Compound; Symmetry; System; Theory; Remark; log₁₀ K_pair at 100 °C (dilute-limit equilibrium ratio of pair concentration to the product of isolated-solute concentrations, all per host atom); log₁₀ K_pair at 400 °C (dilute-limit equilibrium ratio of pair concentration to the product of isolated-solute concentrations, all per host atom)
cubic Cu; No. 225; Ti-C pair (Ti on Cu's site and interstitial C), 108-site supercell; RPBE on rescaled r²SCAN geometries; "not checked against measurements; only an order of magnitude, with no vibrational entropy"; 12.5; 7.3